## SiO2(101) (α-cristobalite, 4.9 single silanols/nm²), reaction O-Zr(C5H5)(NMe2)(OH)* + H2O → O-Zr(C5H5)(OH)2* + HNMe2 (co-reactant's ligand exchange; following O-H* + ZrCp(NMe2)3 → O-Zr(C5H5)(NMe2)2* + HNMe2 and then O-Zr(C5H5)(NMe2)2* + H2O → O-Zr(C5H5)(NMe2)(OH)* + HNMe2; the grafted Zr is bonded to one O of the surface), 1.63 nm² supercell
rev-vdW-DF2//r2SCAN+rVV10 results
remark: r2SCAN+rVV10 missed its lab check on barriers
activation energy from the adsorbed state: 0.38 eV
ΔE_TS (vs. separated reactants): -0.32 eV
reverse activation barrier E_a,r with respect to the adsorbed products: 0.89 eV
effective barrier with desorption included (largest climb from any state to a later one along the reaction path): 0.72 eV

## 2×1 reconstruction of the clean Ge(001) surface, reaction AsCl3(g) → AsCl2* + Cl* (dissociative adsorption; the two halves go to the two atoms of one dimer) at whichever two nearby dimer atoms give the lowest path (bare Ge and bare Ge), 2.56 nm² surface cell
rev-vdW-DF2//r2SCAN+rVV10 results
remark: r2SCAN+rVV10 missed its lab check on barriers
activation energy from the adsorbed state: 0.04 eV
energy of the transition state above the separated reactants: -0.52 eV
reverse barrier: 1.63 eV
energetic span δE, max(E_j − E_i) with state j after state i: 0.04 eV

## Si(100)-(2×1), with one H on each dimer atom, reaction Si-H* + Mn(EtCp)2 → Si-Mn(EtCp)* + EtCpH (ligand exchange on a hydrogen-ended surface), 1.18 nm² cell
r2SCAN+rVV10 results
remark: not checked against measurements; a higher saddle may lie on the way; a spin crossing wasn't calculated; its electronic state is in doubt; the path was followed in a higher electronic state; the saddle covers only a later part of the step
activation energy from the adsorbed state: 1.26 eV
overall reaction barrier, maximum energy rise from any state to a subsequent state, including product desorption: 1.26 eV

## (0001) surface of β-Si3N4 terminated by NH2 (6.0 nm⁻²) and NH (6.0 nm⁻²), etch step (*N)2(*NH)Si(OCH3) + H2O(g) → (*N)2(*NH)Si(OH) + CH3OH(g) (H2O replacing OCH3), 1.50 nm² surface cell
rev-vdW-DF2//r2SCAN+rVV10 results
remark: r2SCAN+rVV10 missed its lab check on barriers; a lower path may exist
activation energy from the adsorbed state: 2.35 eV
ΔE_TS vs. isolated reactants: 1.86 eV
reverse activation barrier with respect to the adsorbed final state: 2.66 eV